[r²SCAN] BaYAlTiO₆ (Cm, No. 8), (201̄) face: surface energy per unit area = 1.27 J/m^2
[r²SCAN+U] ordered La₂NiHf₀.₅Ti₀.₅O₆ (P1̄, No. 2): shear modulus = 80 GPa, Young's modulus = 206 GPa
[r²SCAN+rVV10] CsInSb₄ (C2, No. 5): shear modulus = 10 GPa, Young's modulus = 25 GPa
[r²SCAN] Ta₇MnFe₈Sb₇Te (F4̄3m, No. 216), (111) face: surface energy per unit area = 1.78 J/m^2